[DFT-PBE] Cu2ZnSnS4 (I-42m): unit-cell edge length a = 5.464 angstrom, unit-cell edge length c = 10.96 angstrom, density = 4.461 g/cc, average nearest-neighbor distance = 2.343 angstrom; vs experiment: a = 5.427, c = 10.848 Å (kesterite, powder, X-ray diffraction), density 4.54 g/cm³ (kesterite, powder, measured density, not X-ray, direct density measurement)
[DFT-PBEsol] AlTaO4 (P-4m2), at 2.5 GPa: unit-cell edge length a = 3.376 angstrom, unit-cell edge length c = 5.075 angstrom, density = 7.805 g/cc, average nearest-neighbor distance = 1.907 angstrom, mean distance d_avg of the 8 nearest atoms from the Al site = 2.132 angstrom; vs experiment: AlTaO4 (alumotantite, Pbcn) at ambient pressure: density 7.47 g/cm³
[DFT-PBE] monoclinic TaNb₂VO₁₀ (Pm, No. 6), ε_[010] = +1.2%, uniaxial: unit-cell edge length a = 3.990 angstrom, lattice parameter b = 3.838 angstrom, unit-cell edge length c = 12.68 angstrom, density = 4.940 g/cc, average nearest-neighbor distance = 1.835 angstrom, shortest center-to-vertex distance in the Ta coordination polyhedron = 1.846 angstrom
[DFT-PBE] trigonal Zr₂Nb₆C₃N₅ (P3m1, No. 156), -3% (0001) biaxial strain: unit-cell edge length a = 2.980 angstrom, unit-cell edge length c = 23.33 angstrom, density = 7.829 g/cc, average nearest-neighbor distance = 2.239 angstrom, shortest center-to-vertex distance in the Nb coordination polyhedron = 2.209 angstrom, longest center-to-vertex distance in the Nb coordination polyhedron = 2.277 angstrom